DFT results

formula & symmetry & system & method & remark & result \\
\hline
hexagonal titanium aluminum carbide Ti$_{2}$AlC & No. 194 & vacancy-mediated Zr diffusion, on Al's site, paired with a vacancy of Al & DFT (r2SCAN) & - & Bader charge of Zr (in the lowest state) 0.16 e; magnetic moment of Zr (in the lowest state) 0.28 μB; relaxation volume (in the lowest state) 4.3 Å³; shortest Zr-Ti distance (in the lowest state) 2.90 Å; shortest Zr-Al distance (in the lowest state) 3.05 Å \\
hydroxylated (001) surface of anatase TiO$_{2}$ with 4.7 terminal OH groups per nm² & - & Zr atom (in C11H24N3Zr; bonded to 3 N and 5 C, and to O of the surface) of reacted ZrCp(NMe2)3 (turned into C11H24N3Zr (with H from the slab, on O)), coverage 0.78 per nm² & r2SCAN on r2SCAN+rVV10 geometries & the real surface's full reconstruction is left out; other products may be lower & Bader charge of Zr (ground state) 2.31 e; Bader charge of Zr (with the core hole, counting its charge) 2.20 e; adsorbate's gain of Bader electrons with the core hole (which overstates the charge transfer) 0.13 \\
orthorhombic nickel silicide Ni$_{2}$Si & No. 62 & Zr atom occupying a Si lattice site (Zr$_{\mathrm{Si}}$) & DFT (r2SCAN) & - & Bader charge of Zr 1.54 e; magnetic moment of Zr 0 μB; relaxation volume 10.9 Å³; shortest Zr-Ni distance 2.45 Å; shortest Zr-Si distance 3.02 Å \\
monoclinic ZrO$_{2}$(-111) hydroxylated to 4.5 bridged OH groups/nm² & - & Zr atom (in C4H11N2Zr; bonded to 2 N and C, and to 2 O of the surface) of the adsorbed product of the step O-Zr(NMe2)3* → O-Zr(NMe2)(NMeCH2)* + HNMe2 (earlier: Zr(NMe2)4 binds at O-H and loses NMe2 as HNMe2), coverage 0.75 per nm² & r2SCAN on r2SCAN+rVV10 geometries & the product may have lower forms & Bader charge of Zr (ground state) 2.35 e; Bader charge of Zr (with the core hole, counting its charge) 2.29 e; adsorbate's gain of Bader electrons with the core hole (which overstates the charge transfer) 0.47 \\
monoclinic HfO$_{2}$ & - & Zr–Sc complex (Zr$_{\mathrm{Hf}}$–Sc$_{\mathrm{Hf}}$), charge -1, atom: Zr with 7 O at 2.02 to 2.28 Å, part of the defect & DFT (r2SCAN) & - & Bader charge of Zr (ground state) 2.65 e \\
Mo3Si & Pm-3n & Zr migration by the vacancy mechanism, on Mo's site, paired with a vacancy of Mo & DFT (r2SCAN) & - & Bader charge of Zr (at the transition state) 1.22 e; magnetic moment of Zr (at the transition state) 0 μB; relaxation volume (at the transition state) 3.3 Å³; shortest Zr-Mo distance (at the transition state) 2.49 Å; shortest Zr-Si distance (at the transition state) 2.73 Å \\
single interstitial Zr atom in a-Ru$_{46}$W$_{28}$N$_{26}$ & - & relaxed from the largest voids, mean over sites & DFT (r2SCAN) & a learned potential made the glass & Bader charge of Zr (at the easiest hop's saddle) 1.97 e; Bader volume of Zr (at the easiest hop's saddle) 12.2 Å³; magnetic moment of Zr (at the easiest hop's saddle) 0 μB; distance from Zr to its nearest atom (at the easiest hop's saddle) 2.11 Å \\